Compound, Space group, System, Method, Remark, Result
La₃Ir₄P₄, Immm, "neutral lanthanum monovacancy (V_{La}) (14-fold site), periodic cell with 33 atoms", DFT-PBEsol, -, mean density of states in a window of roughly ±0.4 eV centred on E_F 0.446 states/eV per atom
CdI2-type VBr2, P-3m1, "sheet, 4 layers", LAK, not the ground state, electron affinity (EA) 2.8 eV
Zr2NbVO8F2, Cm, -, LDA+U, -, electron effective mass m* 1.72 m_0
TiNb₄Mo₅(101) slab, P4/mmm, film thickness 12.5 Å, DFT-r2SCAN, -, E_surf 3.0 J/m^2
SrLaAg₂Ge₂, P-3m1, "neutral lanthanum monovacancy (V_{La}), periodic cell with 24 atoms", DFT-HSE06, -, mean density of states in a window of roughly ±0.4 eV centred on E_F 0.420 states/eV per atom
AlSe, Cm, -, vdW-DF2, -, theoretical band gap E_g 1.4 eV
TaVPt₆, P4/mmm, -, PBEsol+DMFT, -, maximum long-time d-shell magnetic moment in the paramagnetic phase 2.229 μ_B; largest equal-time local magnetic moment of any d shell 2.651 μ_B
HfZr3Se4Te4, Cm, -, optB88-vdW, -, mean density of states in a window of roughly ±0.4 eV centred on E_F 0.230 states/eV per atom
o-SiP₂, Pnma, "ultrathin sheet, 1 monolayer", HISS, -, ionization energy 6.4 eV
Y2RhSn, P21/m, "(100) surface, 11.6 Å film", optB88-vdW, -, mean density of states in a window of roughly ±0.2 eV centred on E_F 0.761 states/eV per atom
Ta2W5, R-3m, "(0001) surface, 19.3 Å film", DFT-HSE06, -, mean density of states in a window of roughly ±0.2 eV centred on E_F 0.477 states/eV per atom
V₂TaNbO₈, Cmm2, "neutral niobium on the vanadium site (Nb_{V}) (site 2 of 2), periodic cell with 24 atoms", TPSS, -, mean density of states in a window of roughly ±0.4 eV centred on E_F 0.333 states/eV per atom; spin polarization P close to the Fermi level 58.56 %; net μ_spin per cell 8.025 μ_B; largest atomic spin magnetic moment 2.129 μ_B